First-principles data

B2 ruthenium aluminide (Pm$\bar{3}$m) (+1.5% biaxial strain in the (110) plane) was studied in vdW-DF3-opt2 (remark: without LO-TO splitting), where its highest Γ-point phonon frequency equals 318 cm-1.